First-principles data

We ran DFT (r2SCAN) on Co3CuAl4 in Im-3m and found that its mean specific surface energy of the Wulff polyhedron is 1.96 J m⁻², its flatness of the Wulff construction is 1, its elongation of the crystal's equilibrium form is 1 and its E_form (5 nm NP) is -0.256 eV/atom. When Ni3CoTe8 in P-3m1 is calculated with r2SCAN+rVV10, the mean specific surface energy of the Wulff polyhedron is 0.49 J m⁻², the area fraction of the dominant facet family in the Wulff shape is 36 %, the flatness of the Wulff construction is 2.03, the elongation of the crystal's equilibrium form is 1, the ECS sphericity is 0.86 and the E_form (5 nm NP) is -0.128 eV/atom. We ran r2SCAN+rVV10 on Sc2Te3 in Fddd and found that its mean specific surface energy of the Wulff polyhedron is 0.52 J m⁻², its area fraction of the dominant facet family in the Wulff shape is 43 %, its flatness of the Wulff construction is 1.16, its elongation of the crystal's equilibrium form is 1.05, its ECS sphericity is 0.86 and its E_form (5 nm NP) is -1.307 eV/atom. We ran r2SCAN+U on potassium chromite in No. 166 and found that its mean specific surface energy of the Wulff polyhedron is 0.71 J m⁻², its area fraction of the dominant facet family in the Wulff shape is 88 %, its flatness of the Wulff construction is 1, its elongation of the crystal's equilibrium form is 1.04, its ECS sphericity is 0.84 and its E_form (5 nm NP) is -2.060 eV/atom. We ran DFT (r2SCAN) on TlBi₁₂O₂₀ (thallium bismuth oxide) in No. 197 (remark: with most of the surface rearranged) and found that its mean specific surface energy of the Wulff polyhedron is 0.41 J m⁻², its flatness of the Wulff construction is 1, its elongation of the crystal's equilibrium form is 1, its ECS sphericity is 0.94 and its E_form (5 nm NP) is -1.145 eV/atom. When RbY7Te20 in C2221 is calculated with r2SCAN+rVV10, the mean specific surface energy of the Wulff polyhedron is 0.33 J m⁻² and the area fraction of the dominant facet family in the Wulff shape is 56 %. We ran DFT (r2SCAN) on Gd3Sb5O12 in I-43m and found that its mean specific surface energy of the Wulff polyhedron is 0.83 J m⁻², its flatness of the Wulff construction is 1, its elongation of the crystal's equilibrium form is 1 and its E_form (5 nm NP) is -2.261 eV/atom. When intermetallic Mn₂Ni₃Bi₄ in No. 84 is calculated with DFT (r2SCAN), the mean specific surface energy of the Wulff polyhedron is 0.38 J m⁻², the area fraction of the dominant facet family in the Wulff shape is 76 %, the flatness of the Wulff construction is 1, the elongation of the crystal's equilibrium form is 2.77, the ECS sphericity is 0.77 and the E_form (5 nm NP) is 0.092 eV/atom. We ran r2SCAN+rVV10 on intermetallic Ca₂LaCu₄ in No. 166 and found that its mean specific surface energy of the Wulff polyhedron is 0.72 J m⁻², its area fraction of the dominant facet family in the Wulff shape is 47 %, its flatness of the Wulff construction is 2.48, its elongation of the crystal's equilibrium form is 1, its ECS sphericity is 0.83 and its E_form (5 nm NP) is 0.052 eV/atom. When Ir₄Ru₄LaSr₂CsSi₄As₄ in No. 123 is calculated with DFT (r2SCAN), the mean specific surface energy of the Wulff polyhedron is 0.70 J m⁻², the area fraction of the dominant facet family in the Wulff shape is 67 %, the flatness of the Wulff construction is 4.11, the elongation of the crystal's equilibrium form is 1, the ECS sphericity is 0.67 and the E_form (5 nm NP) is -0.679 eV/atom. When Hf₄PbB₇ (hafnium lead boride) in No. 187 is calculated with DFT (r2SCAN), the mean specific surface energy of the Wulff polyhedron is 0.40 J m⁻², the area fraction of the dominant facet family in the Wulff shape is 91 % and the elongation of the crystal's equilibrium form is 1. When Mg₂Hf₂HgB₇ (magnesium hafnium mercury boride) in No. 164 is calculated with DFT (r2SCAN), the mean specific surface energy of the Wulff polyhedron is 1.17 J m⁻², the area fraction of the dominant facet family in the Wulff shape is 66 %, the flatness of the Wulff construction is 4.17, the elongation of the crystal's equilibrium form is 1 and the E_form (5 nm NP) is -0.461 eV/atom. When Pt₃Sc₂Te₃ (platinum scandium telluride) in No. 44 is calculated with DFT (r2SCAN), the mean specific surface energy of the Wulff polyhedron is 0.81 J m⁻², the area fraction of the dominant facet family in the Wulff shape is 22 %, the flatness of the Wulff construction is 1.1 and the elongation of the crystal's equilibrium form is 1.06. When ZnMo₂O₄ (zinc molybdenum oxide) in No. 57 is calculated with r2SCAN+U, the mean specific surface energy of the Wulff polyhedron is 1.43 J m⁻², the area fraction of the dominant facet family in the Wulff shape is 27 %, the flatness of the Wulff construction is 1.08, the elongation of the crystal's equilibrium form is 1.07, the ECS sphericity is 0.92 and the E_form (5 nm NP) is -1.660 eV/atom. We ran DFT (r2SCAN) on Pd₄PtZnI (palladium platinum zinc iodide) in No. 123 (face: (0 0 1)) and found that its mean specific surface energy of the Wulff polyhedron is 0.68 J m⁻², its area fraction of the dominant facet family in the Wulff shape is 51 %, its flatness of the Wulff construction is 2.39, its elongation of the crystal's equilibrium form is 1, its ECS sphericity is 0.80 and its E_form (5 nm NP) is -0.059 eV/atom. We ran DFT (r2SCAN) on Ca₂CoSi (calcium cobalt silicide) in No. 129 and found that its mean specific surface energy of the Wulff polyhedron is 0.72 J m⁻², its area fraction of the dominant facet family in the Wulff shape is 46 %, its flatness of the Wulff construction is 1.87, its elongation of the crystal's equilibrium form is 1, its ECS sphericity is 0.85 and its E_form (5 nm NP) is -0.194 eV/atom.